Calculated properties

According to GW (G0W0 from r2SCAN), zinc aluminate spinel in Fd3̄m has a computed minimum direct energy gap of 7.23 eV, a spectral weight of the quasiparticle peak at the VBM of 0.81, a QP weight at the CBM of 0.86, a bandgap calculated with spin–orbit coupling (SOC) of 7.21 eV and a computed lowest direct bandgap including spin-orbit interaction of 7.22 eV.
According to r2SCAN+rVV10, Ba₄Si₃Br₂ in P2₁/c has a computed minimum direct energy gap of 0.48 eV.